DFT results

Ga2Al5P4As3 [R3m], biaxial ε∥ = +0.5%, (10-10) plane
functional: PET-OMAD-S (machine-learned potential)
volume per atom: 21.5 Å^3/atom

In3Al2PSb4 [C2], +3% biaxial strain in the (001) plane, other dimensions held
functional: DFT (r2SCAN)
harmonic average of the effective mass of holes over crystal directions: 0.076 m_0
direction-averaged in-plane stress σip (positive for tension): 3.272 GPa